Computed values

DFT-HSE06 gives wurtzite Zn0.67Mg0.33O with Ge on 4.17% of the cation sites and compensating vacancies on 4.17% of the cation sites (stress-free, one quasi-random Zn28Mg16Ge2O48 cell) (remark: the same calculation in r2SCAN+rVV10 missed its lab check) an optical permittivity perpendicular to c of 3.26 and an optical permittivity along c of 3.31.

DFT (LDA) gives wurtzite AlN with 8.33% Fe on the cation sublattice (stress-free, one quasi-random Al44Fe4N48 cell) (remark: the same calculation in r2SCAN+rVV10 missed its lab check; the gap is narrow, which makes responses unsure) an optical permittivity perpendicular to c of 5.00 and an optical permittivity along c of 5.29.

DFT (LDA) gives (Ca, Zr)-codoped w-GaN with Ca on 16.7% and Zr on 16.7% of cation sites ((0001) film at +2% biaxial strain, one quasi-random Ga32Ca8Zr8N48 cell) (remark: the same calculation in r2SCAN+rVV10 missed its lab check) an optical permittivity perpendicular to c of 6.54 and an optical permittivity along c of 6.61.

r2SCAN+rVV10 gives wurtzite GaN with Ca on 8.33% of the cation sites and Si on 8.33% of the cation sites ((0001) film at 0% biaxial strain, one quasi-random Ga40Ca4Si4N48 cell) (remark: this method missed its lab check) an optical permittivity perpendicular to c of 5.38 and an optical permittivity along c of 5.53.